Calculated properties

Crystal, Space group, System, Method, Result
Pb3Zn3S2Se4, "Cm, #8", -, HSE06, computed band gap 1.59 eV
CeNF, R-3m, +1.8% shear strain between [1-100] and [0001], PBEsol, energy relative to the unstrained cell 0.965 meV/atom; shear stress 1.233 GPa